- wurtzite-structure AlN with 16.7% of its cation sites occupied by Lu, (0001) film, 0% biaxial strain, one Al40Lu8N48 SQS: r²SCAN+rVV10 (remark: this method missed its lab check) ε∞,⊥ 4.63, electronic dielectric constant along [0001] 4.81
- NiSi (nickel monosilicide) [Pnma, #62], fluorine trapped by the silicon vacancy, F in 3-fold Ni coordination: r²SCAN+rVV10 on rescaled r²SCAN geometries (remark: not checked against measurements) binding energy Eb between the vacancy and the F interstitial (zero-point vibrations omitted, positive if binding is favourable) 2.53 eV, F–vacancy binding energy (relative to interstitial F, positive for attraction, with r2SCAN ZPE correction) 2.55 eV
- aniline adsorbed on α-cristobalite SiO2(101) with 2.4 OSiMe3 and 2.4 OH per nm², coverage 0.61 per nm², intact: RPA@PBEsol//r²SCAN+rVV10 (remark: not checked against measurements; distant slab atoms move, so it may depend on the cell's size; one of several forms of this termination) E_slab+ads − E_slab − E_ads,free -0.67 eV
- alpha-gallium oxide, Fe-on-Ga substitution: r2SCAN meta-GGA net atomic charge of Fe from Bader analysis, defect charge state +2 1.97 e, net atomic charge of Fe from Bader analysis, defect charge state 0 1.87 e, net atomic charge of Fe from Bader analysis, defect charge state -1 1.43 e
- pristine GaN (10-10) facet, C atom (in CH3; bonded to 3 H, and to Ga of the surface) of reacted SiMe3(NMe2) (split into C4H12NSi (on Ga and N) and CH3 (on Ga)), areal coverage of 1.01 per square nanometer: r²SCAN on r²SCAN+rVV10 geometries (remark: other products may be lower) Q_Bader of C (ground state) -0.43 e, atoms-in-molecules (AIM) charge on C with the core vacancy present and its charge counted -1.24 e, number of electrons gained by the adsorbate on core-hole formation from Bader analysis, which overestimates the charge transfer 0.37
- helium–cesium neutral-atom pair in isolation, ΔE = E_pair − ΣE_atom, lowest electronic state identified: scalar-relativistic Hartree-Fock (remark: not checked against measurements) interaction energy at a separation of 1.4 Å 10.15 eV, interaction energy at a separation of 1.5 Å 7.533 eV, interaction energy at a separation of 1.6 Å 5.562 eV, interaction energy at a separation of 1.8 Å 2.988 eV, interaction energy at a separation of 2 Å 1.591 eV, interaction energy at a separation of 2.2 Å 0.857 eV
- boron–copper neutral-atom pair in isolation, pair potential normalized to the Coulomb repulsion of the bare nuclei, lowest electronic state obtained: scalar-relativistic r²SCAN (remark: not checked against measurements) screening function at an interatomic distance of 0.8 Å 0.0201, screening function at an interatomic distance of 0.9 Å 0.0133, screening function at an interatomic distance of 1 Å 0.00873, screening function at an interatomic distance of 1.1 Å 0.00551, screening function at an interatomic distance of 1.2 Å 0.00314, screening function at an interatomic distance of 1.3 Å 0.00138
- polar orthorhombic HfO2 (space group Pca2_1) with 3.12% of the cations replaced by In and 3.12% by Ta, stress-free, Hf30InTaO64 SQS supercell, one configuration: r²SCAN+rVV10 (remark: not checked against measurements) arithmetic mean of the Voigt and Reuss bulk moduli 226 GPa, modulus of rigidity (Hill average) 119 GPa
- monoclinic hafnium oxide [P21/c, #14], O self-interstitial neighboring H in an interstitial position, most favourable atomic arrangement for each defect charge: HSE06 hybrid DFT (remark: not checked against measurements) relaxation volume for q = -1, EF at the VBM 4.6 Å^3, Ω_rel for q = -1 with EF at the conduction-band minimum 4.6 Å^3, biaxial strain coefficient of the formation energy ((001) plane, tensile strain positive) in charge state -1, Fermi energy at the valence-band maximum -30 meV/%, dE^f/dε under [100] uniaxial tension, charge state -1, EF = EV -4 meV/%
- low-density amorphous InGaZnO4 (4.75 g/cm³), O atom (bonded to 2 Ga and 1 Zn; 3.01 Å from the defect) at interstitial H (charge -1; as H on metal; nearest metals Ga at 1.6 Å, Zn at 2.1 Å, Ga at 3.2 Å, Zn at 3.4 Å and In at 3.7 Å): LAK on r²SCAN geometries (remark: such values missed their lab check; a learned potential made the glass; usually not the lowest form at this charge; the sign means little, as η is near 1) ¹⁷O quadrupole coupling C_Q (eQV_zz/h) 3.48 MHz
- gas-phase dissociation phenol⁺ → C6H5O (SMILES Oc1[c]cccc1) + H⁺: ωB97M-V//ωB97X-D3(BJ) (remark: not checked against measurements) fragmentation energy at 0 K 9.96 eV
- bare Mo(110) versus amorphous Si3N4 with 4.3 F and 4.3 NH per nm², initial uptake of MoCl5 after the inhibitor (dimethylamino)trimethylsilane (100 Pa; a layer with a one-molecule gap in each cell wherever it stays), precursor partial pressure 10 Pa: transition-state theory on rev-vdW-DF2//r²SCAN+rVV10 (no better than guessing on published processes) (remark: this method missed its lab check on sticking probabilities; first steps on ideal surfaces, not a film's selectivity; one patch of a glass that a learned potential made; the limits are for a further step that takes 1 s or no time; the slab has a lower form; this approach missed its lab check on selectivity; uptake on Mo(110) may be too high) lower limit of log10 of the uptake rate on Mo(110) over that on fluorinated Si3N4 (250 °C) 1.5, lower limit of log10 of the uptake rate on Mo(110) over that on fluorinated Si3N4 (400 °C) 2.2, lower limit of log10 of the uptake rate on Mo(110) over that on fluorinated Si3N4 (550 °C) 2.5, upper limit of log10 of the uptake rate on Mo(110) over that on fluorinated Si3N4 (250 °C) 4.8, upper limit of log10 of the uptake rate on Mo(110) over that on fluorinated Si3N4 (400 °C) 4.7, upper limit of log10 of the uptake rate on Mo(110) over that on fluorinated Si3N4 (550 °C) 4.6
- gas-phase reaction TiCp(OMe)3 + H2 → TiH(OMe)3 + CpH: transition-state theory on ωB97M-V//PBE0-D3(BJ) (remark: not checked against measurements) common logarithm of the pseudo-unimolecular rate constant in s⁻¹ at 200 °C with the co-reactant at 100 Pa -18.1, common logarithm of the pseudo-unimolecular rate constant in s⁻¹ at 300 °C with the co-reactant at 100 Pa -14.2, common logarithm of the pseudo-unimolecular rate constant in s⁻¹ at 400 °C with the co-reactant at 100 Pa -11.5
- HfSiO4/Si(001), O atom (bonded to 2 Si at 1.62 to 1.63 Å with an angle of 124°; 3.0 Å into the amorphous HfSiO4 from the interface) in a stack: HSE06 hybrid DFT (remark: one small model of the interface) q_IAO(O) in the ground state -0.91 e
- first transition state in the aqueous cleavage of the Si-O bond of Si(OH)-O at a bridgehead of the cage Si(OSiH2O)3SiH (a cluster model of SiO2) by F⁻, 3 further explicit waters, etchant at 1 mol/L, associative path; at this point: Si-F forms: ωB97M-V/SMD//B3LYP-D4 Si-O Wiberg bond order (bond to the leaving group) 0.64, q_IAO(central Si) 1.91 e, IAO charge on the leaving O -1.02 e, Wiberg bond index of the forming Si–F bond 0.17
- SiN(CH3)2 adsorbed on Mo(110): r²SCAN+rVV10//rev-vdW-DF2 (remark: the same calculation in rev-vdW-DF2 missed its lab check) formation energy with CH4(g), NH3(g), SiH4(g) and H2(g) as reference species -0.18 eV